Computed values

In/La co-substituted AlN in the layered hexagonal phase, kept flat, with cation-site fractions of 8.33% and 8.33%, respectively (stress-free, one quasi-random Al40In4La4N48 cell) was studied in PBEsol (remark: not checked against measurements), where its lattice constant a equals 3.407 Å and its lattice constant c equals 4.407 Å.